First-principles data

Task: estimate the HISS result for a near-interface dangling-bond defect on a Si atom bonded to three O atoms, in SiO2 on (001) silicon (model 4) (3.3 Å into the amorphous SiO2 from interface 1, total charge 0, reaction: Si• + HF → Si-F + H) (remark: one path at one site in one model; the released atom ends up bonded, not free; not checked against measurements).
Answer: energy of the transition state relative to the neutral dangling bond alone and HF in the gas 0.93 eV

Q: What does r2SCAN+rVV10 give for a Si dangling bond (backed by two Si and one Ge, a model of the Pb1 centre) near the interface of SiO2 on biaxially strained Si0.5Ge0.5(001) (in-plane lattice constant of Si) (1.0 Å into the Si0.5Ge0.5 from interface 1, total charge 0, reaction: Si• + HF → Si-F + H) (remark: one path at one site in one model; a route with other bond changes is lower; the released atom ends up bonded, not free; not checked against measurements)?
A: The energy of the transition state relative to the neutral dangling bond alone and HF in the gas is 1.34 eV.